Ag2As4NaSi6Y7 [R3m, #160]
functional: DFT (r2SCAN)
magnetic moment: 0.00 μB per atom

In30O32TcTl [P4mm, #99]
functional: DFT (r2SCAN)
remark: the magnetic order is undecided
magnetic moment: 0.06 μB per atom